{"formula": "amorphous InGaZnO4 surface at a coverage of 6.9 OH per nm²", "case": "Zr atom (in Cl2HOZr; bonded to O and 2 Cl, and to 2 O of the surface) of the adsorbed product of the step O-ZrCl3* + H2O → O-ZrCl2(OH)* + HCl (earlier: ZrCl4 binds at O-H and loses Cl as HCl), coverage 0.86 per nm²", "xc": "r²SCAN+rVV10", "remark": "one small patch, and a learned potential made the glass; the surface is metastable, as it has a lower form; the product may have lower forms", "internuclear distance of the zirconium-oxygen bond [Å]": 2.14, "shortest Zr–Cl bond length [Å]": 2.36, "d_max(Zr–Cl) [Å]": 2.47, "min. Zr-O bond length (to surface) [Å]": 1.95, "longest Zr–O bond length to the surface [Å]": 2.06, "vertical position with respect to the top non-H surface atom prior to adsorption [Å]": 0.9}